compound; space group; theory; remark; top optical phonon [cm⁻¹]
orthorhombic AuKS; Cmcm, No. 63; MACE-MPA-0 (machine-learned potential); "doubtful: it relaxed to a cell whose proportions differ from the given one's by over 8%; without LO-TO splitting"; 340